Calculated properties

bare Ru(0001), O atom (in CO; bonded to C) of the adsorbed product of the step W(CO)6 → W(CO)5* + CO*, coverage 0.99 per nm²
functional: r2SCAN+rVV10
remark: the product may have lower forms
bond length O-C: 1.15 Å
height above the adsorbate-free surface's top heavy atom: 3.1 Å

H-covered Si(100)-p(2×1) with all dimers doubly occupied (one H per dimer Si), O atom (in C5H12CuNO; bonded to C and Cu) of the adsorbed product of the step Si-H* + Cu(dmap)2 → Si-Cu(dmap)* + Hdmap (dmap = 1-dimethylamino-2-propoxo), coverage 0.85 per nm²
functional: r2SCAN+rVV10
remark: the product may have lower forms
bond length O-C: 1.39 Å
bond length O-Cu: 1.87 Å
height above the adsorbate-free surface's top heavy atom: 1.6 Å